Computed values

* vanadium molybdenum silicide (V3Mo3Si2) [R32, No. 155], (10-10) face, d_slab = 7.8 Å: PET-MAD-S 1.6 (machine-learned potential) surface energy 2.9 J/m²
* S2 Te1 Zn3(11-20) slab [P3m1, No. 156], d_slab = 5.9 Å: HSE06 hybrid DFT surface energy 0.3 J/m²
* ordered Cd0.2Zn0.8S0.4Se0.6(11-20) slab [R3m, No. 160], d_slab = 4.0 Å: DFT (PBEsol) surface energy 0.3 J/m²
* intermetallic WCo5Pt6(010) slab [Cmmm, No. 65], d_slab = 17.0 Å: HSE06 hybrid DFT (remark: doubtful: it includes the strain energy of another functional's geometry) surface energy 2.0 J/m²